TiO₂(B) [C2/m], uniaxially strained by +1% along [100]
functional: GGA-PBEsol
remark: doubtful
hole mass (harmonic mean over directions): 3.897 m_e
measured: unstrained TiO2 (anatase, I41/amd): hole mass 0.8 m_e (298 K)

trigonal Cd₂Zn₂SeTe₃ [P3m1]
functional: r²SCAN
hole mass (harmonic mean over directions): 0.246 m_e

triclinic Cu₃AgHf₂S₄Se₂ [P1]
functional: DFT-LDA
hole mass (harmonic mean over directions): 0.787 m_e

monoclinic LaCu₂BiS₄ [P2/m]
functional: r²SCAN
remark: doubtful
hole mass (harmonic mean over directions): 0.269 m_e

zircon-type YbAsO₄, uniaxial ε_[001] = +3%, ε_⊥ = 0
functional: HSE
remark: doubtful
hole mass (harmonic mean over directions): 2.664 m_e

cubic Tl₂SnCl₆ [Fm-3m], biaxial ε_∥ = +1.5%, (001) plane
functional: DFT-LDA
remark: doubtful
hole mass (harmonic mean over directions): 0.751 m_e

orthorhombic C₆H₁₁AuCl₂S₃ [P2₁2₁2₁], uniaxially strained by -1% along [001]
functional: rVV10
hole mass (harmonic mean over directions): 4.840 m_e
energy relative to the unstrained cell: 0.098 meV/atom
uniaxial stress, positive in tension: -0.192 GPa

triclinic C₁₀H₁₂O₈ [P-1]
functional: DFT-LDA
remark: doubtful
hole mass (harmonic mean over directions): 5.490 m_e

orthorhombic RuP₄ [C222₁], at the lattice parameters of FeP₄
functional: TASK
hole mass (harmonic mean over directions): 0.291 m_e

tetragonal Zr₃Pt₄Sb₂As₂ [I-42m]
functional: GGA-PBEsol
hole mass (harmonic mean over directions): 0.467 m_e

monoclinic CdMnS₂ [Cm], biaxial ε_∥ = -0.5%, (100) plane
functional: SCAN
remark: doubtful
hole mass (harmonic mean over directions): 0.665 m_e

Ba2MnP2O8 [C2/m], -0.8% biaxial strain in the (001) plane
functional: HISS
hole mass (harmonic mean over directions): 1.765 m_e
largest spin moment on one atom: 4.365 μB
energy relative to the unstrained cell: 1.034 meV/atom
mean in-plane stress, positive in tension: -1.282 GPa

trigonal Sn₂TeSe₆ [P-31m]
functional: r²SCAN+D3(BJ)
hole mass (harmonic mean over directions): 0.966 m_e
shear modulus (Hill average): 16.54 GPa
Young's modulus (Hill average): 41.99 GPa
elastic constant C11: 92.61 GPa
elastic constant C12: 32.44 GPa

CdTiN2 [Pna21]
functional: SG4
hole mass (harmonic mean over directions): 1.159 m_e

KBaSb [P-62m]
functional: MS2
hole mass (harmonic mean over directions): 0.301 m_e

trigonal PbAg₂C₂O₆ [P-3]
functional: r²SCAN+rVV10
remark: doubtful
hole mass (harmonic mean over directions): 3.409 m_e